Formula  Space group  Case  Theory  Remark  Result
wurtzite GaN  -  Co_{i} defect, at the chemical-potential limit giving the lowest formation energy, Δμ(Co) = -0.12 eV (elemental reference)  r²SCAN with HSE06 band edges  a lower state may be missing; not checked against measurements  charge-state +2 formation energy (E_F at the VB maximum) 1.65 eV; charge-state +1 formation energy (E_F at the VB maximum) 2.72 eV; charge-state 0 formation energy (E_F at the VB maximum) 5.74 eV; charge-state -1 formation energy (E_F at the VB maximum) 9.41 eV; formation energy with the Fermi level at midgap 4.33 eV
single Ru adatom on the Ru_0.75Zr_0.25 surface alloy on Ru(0001) (alloyed in the top layer only)  -  -  RPBE  the same calculation in r2SCAN+rVV10 missed its lab check on metal adatoms; the added element's arrangement is assumed  adatom binding energy relative to the free atom (negative = bound) -5.353 eV
MoP  P-6m2  free-standing 0.81 nm diameter [10-10] nanowire, 20 atoms per repeat, as Mo10P10  RPBE on rescaled r²SCAN geometries  this method missed its lab check on elements' work functions; partly reconstructed from the ideal cut; counted from a Fermi level inside its gap  work function 4.45 eV
gaseous Ru(guan)2  -  guan: N,N'-diisopropyl-2-dimethylamidoguanidinato  ωB97M(2)//PBE0-D3(BJ)  -  energy of the broken-symmetry singlet relative to the triplet 48.1 kJ mol⁻¹
Ti3Pd5  P4/mmm  r2SCAN structure  r²SCAN with spin–orbit coupling + Boltzmann transport with a constant mean free path  not checked against measurements; the lattice has imaginary phonons at 295 K in one or more functionals  [ρ(B) − ρ(0)]/ρ(0) (orbital, B ⊥ J, mean of three axes, Bλ = 100 T nm) 2.1 %; [ρ(B) − ρ(0)]/ρ(0) (orbital, B ⊥ J, mean of three axes, Bλ = 1000 T nm) 53 %; longitudinal orbital MR ratio [ρ(B) − ρ(0)]/ρ(0) at Bℓ = 100 T nm, three-axis mean 0.72 %; longitudinal orbital MR ratio [ρ(B) − ρ(0)]/ρ(0) at Bℓ = 1000 T nm, three-axis mean 11 %
hydroxylated hexagonal La2O3(0001) (10.0 OH nm⁻²)  -  reaction O-H* + Hf(NEtMe)4 → O-Hf(NEtMe)3* + HNEtMe (first ligand exchange), 1.20 nm² surface cell  r²SCAN+rVV10  not checked against measurements  precursor-state adsorption energy before reaction (negative = bound) -1.97 eV; reaction energy after desorption of the gaseous product, relative to the separated reactants -2.36 eV; reaction energy at the most stable site found, from separated reactants to separated products -2.53 eV; pre-desorption reaction energy, from separated reactants to adsorbed products -2.80 eV; desorption energy of the gas-phase product 0.43 eV
aqueous-phase Si-N cleavage by HF + HCl in Si(NH2)3-NHSiH3 (SiN cluster model)  -  microsolvated by 3 additional H2O, c(preassociated etchant) = 1 mol/L, associative path  ωB97M-V/SMD//B3LYP-D4  this method missed its lab check  electronic energy of INT3 (adduct) relative to the separated reactants -252.0 kJ mol⁻¹; ΔE_elec of hydrogen-transfer TS4 relative to infinitely separated reactants -206.2 kJ mol⁻¹; electronic energy ΔE of the fourth reaction intermediate (adduct) referenced to infinitely separated reactants -212.2 kJ mol⁻¹; electronic energy of the fifth transition state relative to the separated reactants (H transfer) -202.2 kJ/mol; electronic energy change from the separated reactants to the fifth intermediate (an adduct) -222.5 kJ mol⁻¹; electronic energy of the sixth transition state relative to the separated reactants (Si-N breaks) -193.8 kJ/mol
amorphous InGaZnO4 (cooled at 270 K/ps)  -  96 O atoms, defect-free, quenched sample 4  r2SCAN  such values missed their lab check; a learned potential made the glass  avg. ¹⁷O QCC magnitude (C_Q, all sites) 3.50 MHz; ¹⁷O QCC C_Q (mean magnitude over the 40 oxygen atoms coordinated to 3 metal centers) 4.82 MHz; ¹⁷O QCC C_Q (mean magnitude over the 55 oxygen atoms coordinated to 4 metal centers) 2.56 MHz
gaseous Sc(MeCp)⁻  -  doublet, anion of: (methylcyclopentadienyl)scandium  ωB97X-D3(BJ)  -  net Hirshfeld charge on the Sc atom -0.51 e; MeCp Hirshfeld charge -0.49 e; unpaired spin population on scandium from Hirshfeld analysis 0.86; Hirshfeld spin population on the MeCp ligand 0.14
CH3I surface species on an WSi2(112) slab (tetragonal, Si-terminated)  -  -  optB88-vdW//rev-vdW-DF2  the same calculation in rev-vdW-DF2 missed its lab check  surface binding energy of the adsorbate, E_b (negative if bound) -0.57 eV; formation energy relative to CH4(g), HI(g) and H2(g) 0.07 eV
the reaction C6H6* → cyclo[CCHCHCHCHCH]* + H* on Si-terminated C49-TiSi2(021) (axes a < c < b)  -  -  r²SCAN+rVV10//rev-vdW-DF2  the same calculation in rev-vdW-DF2 missed its lab check  E_TS − E_IS, with the adsorbed reactant as initial state 1.12 eV; transition-state energy relative to the gas-phase reactant 0.61 eV
W at the coincidence interface of Ru(0001) with Ti-terminated TiN(111)  -  one solute atom per 1.01 nm², matched at 16:13 surface cells, rotated by 13.9°, TiN strained by 0.3% and 0.3%  PBEsol  not checked against measurements; an idealized interface, with no sites tried inside the TiN  segregation energy at the preferred site with respect to the substitutional position in bulk Ru (negative = exothermic) -0.11 eV